First-principles data

| Formula | System | Functional | Remark | Thermodynamic threshold (T = 0 K) [eV] |
|---|---|---|---|---|
| gas-phase dissociative ionization e⁻ + GaEtCl2 → GaCl2 + C2H5⁺ + 2 e⁻ | - | r2SCAN-D4//ωB97X-D3(BJ) | not checked against measurements | 11.05 |
| gas-phase dissociative electron attachment e⁻ + Ga(iPr) → Ga + iPr⁻ | - | B2GP-PLYP-D3(BJ)//ωB97X-D3(BJ) | not checked against measurements | 2.60 |
| dissociative electron attachment to gas-phase FSO3H producing SO2F⁻ and OH | parent molecule: fluorosulfonic acid | CCSD(T)//ωB97X-D3(BJ) | not checked against measurements | 0.06 |
| gas-phase ion-pair dissociation e⁻ + CoCl2Br → CoClBr⁺ + Cl⁻ + e⁻ | - | r2SCAN-D4//ωB97X-D3(BJ) | not checked against measurements | 8.73 |
| dipolar dissociation (DD) channel e⁻ + CHF=CH → H⁻ + [C2HF]⁺ + e⁻ (gas phase) | parent molecule: 2-fluorovinyl radical | B2GP-PLYP-D3(BJ)//ωB97X-D3(BJ) | not checked against measurements | 12.57 |
| the gas-phase dissociative ionization e⁻ + BMeF → BF + CH3⁺ + 2 e⁻ | - | ωB97M-V//ωB97X-D3(BJ) | not checked against measurements | 11.78 |
| gas-phase reaction e + TaS → S⁺ + Ta + 2e | - | CCSD(T)//ωB97X-D3(BJ) | not checked against measurements; some of this molecule's thresholds have a large triples correction; includes a large, rough spin-orbit shift; a ground state's spin is unsure; an atom's spin-orbit lowering may be too small | 15.73 |
| gas-phase ion-pair formation e⁻ + SeHPh → SeH⁻ + Ph⁺ + e⁻ | - | r2SCAN-D4//ωB97X-D3(BJ) | not checked against measurements | 9.14 |
| gas-phase ion-pair formation e⁻ + GaMe3(PH3) → GaMe2(PH3)⁺ + CH3⁻ + e⁻ | - | r2SCAN-D4//ωB97X-D3(BJ) | not checked against measurements | 8.38 |
| the gas-phase dissociative ionization e⁻ + SiOCl(OH) → SiO(OH) + Cl⁺ + 2 e⁻ | - | PBE0-D3(BJ)//ωB97X-D3(BJ) | not checked against measurements | 17.39 |
| gas-phase dissociative ionization e⁻ + SiCpCl3 → SiCpCl2⁺ + Cl + 2 e⁻ | - | PBE0-D3(BJ)//ωB97X-D3(BJ) | not checked against measurements | 11.08 |
| the gas-phase ion-pair formation e⁻ + CFCl2 → CCl2⁺ + F⁻ + e⁻ | - | r2SCAN-D4//ωB97X-D3(BJ) | not checked against measurements | 10.01 |
| the gas-phase dissociative ionization e⁻ + AcOEt → OAc⁺ (rearranged) + C2H5 + 2 e⁻ | parent molecule: ethyl acetate | PBE0-D3(BJ)//ωB97X-D3(BJ) | - | 11.43 |
| dissociative electron attachment to gas-phase SnO(OH)2 producing SnO(OH)⁻ and OH | - | B2GP-PLYP-D3(BJ)//ωB97X-D3(BJ) | not checked against measurements | 0.08 |
| gas-phase dissociative ionization e⁻ + GaMe2(OEt) → GaMe(OEt) + CH3⁺ + 2 e⁻ | - | ωB97M-V//ωB97X-D3(BJ) | not checked against measurements | 12.94 |
| gas-phase dissociative ionization e⁻ + PMe2 → PMe + CH3⁺ + 2 e⁻ | - | CCSD(T)//ωB97X-D3(BJ) | not checked against measurements | 12.64 |
| gas-phase dissociative ionization e⁻ + AlMe2(Me-amd) → AlMe2⁺ + Me-amd + 2 e⁻ | Me-amd: N,N'-dimethylacetamidinato | PBE0-D3(BJ)//ωB97X-D3(BJ) | not checked against measurements | 11.15 |
| gas-phase dissociative electron attachment e⁻ + APTES → Si(OEt)3 + NH2CH2CH2CH2⁻ | parent molecule: (3-aminopropyl)triethoxysilane | r2SCAN-D4//ωB97X-D3(BJ) | not checked against measurements | 3.62 |
| the gas-phase dissociative ionization e⁻ + SiMe(NH2)3 → Si(NH2)3⁺ + CH3 + 2 e⁻ | - | CCSD(T)//ωB97X-D3(BJ) | not checked against measurements | 9.37 |
| electron-impact ion-pair formation from gas-phase SbH2(SiH3) giving rearranged SbH(SiH3)⁺ and H⁻ | - | r2SCAN-D4//ωB97X-D3(BJ) | not checked against measurements | 10.20 |
| the gas-phase dissociative electron attachment e⁻ + SiH2FCl → SiHFCl⁻ + H | - | PBE0-D3(BJ)//ωB97X-D3(BJ) | not checked against measurements | 1.82 |
| gas-phase dissociative electron attachment e⁻ + SnMe3Ph → SnMe3⁻ + Ph | - | B2GP-PLYP-D3(BJ)//ωB97X-D3(BJ) | not checked against measurements | 1.94 |
| gas-phase OH⁺ formation via e⁻ + MoCl5(OH) → MoCl5 + OH⁺ + 2e⁻ | - | ωB97M-V//ωB97X-D3(BJ) | not checked against measurements | 14.67 |
| gas-phase reaction e + Al(GeH3)Cl2 → Al(GeH3)Cl + Cl⁺ + 2e | - | r2SCAN-D4//ωB97X-D3(BJ) | not checked against measurements | 17.93 |
| the gas-phase ion-pair formation e⁻ + CuCp(NMe3) → Cu(NMe3)⁺ + Cp⁻ + e⁻ | - | B2GP-PLYP-D3(BJ)//ωB97X-D3(BJ) | not checked against measurements | 7.06 |
| gas-phase dissociative electron attachment e⁻ + ZnCl(OEt) → Zn(OEt) + Cl⁻ | - | CCSD(T)//ωB97X-D3(BJ) | not checked against measurements | 1.02 |
| the gas-phase dissociative electron attachment e⁻ + Sb(OEt) → Sb + OEt⁻ | - | PBE0-D3(BJ)//ωB97X-D3(BJ) | not checked against measurements | 0.91 |
| the gas-phase dissociative ionization e⁻ + ZnMe2(NH3) → ZnMe2⁺ + NH3 + 2 e⁻ | - | B2GP-PLYP-D3(BJ)//ωB97X-D3(BJ) | not checked against measurements | 9.16 |
| the gas-phase dissociative ionization e⁻ + Mo(NtBu)2(NH2)2 → Mo(NtBu)2(NH2)⁺ + NH2 + 2 e⁻ | - | B2GP-PLYP-D3(BJ)//ωB97X-D3(BJ) | not checked against measurements | 10.01 |
| gas-phase dissociative ionization e⁻ + Mo(PhEt)(CO)3 → Mo(CO)3 + PhEt⁺ + 2 e⁻ | PhEt: ethylbenzene | ωB97M-V//ωB97X-D3(BJ) | not checked against measurements | 11.36 |
| the gas-phase ion-pair formation e⁻ + Si(OH)(OtBu) → Si(OtBu)⁺ + OH⁻ + e⁻ | - | PBE0-D3(BJ)//ωB97X-D3(BJ) | not checked against measurements | 9.52 |
| gas-phase negative ion formation via e⁻ + WHCl2 → WHCl + Cl⁻ | - | ωB97M-V//ωB97X-D3(BJ) | not checked against measurements | 0.94 |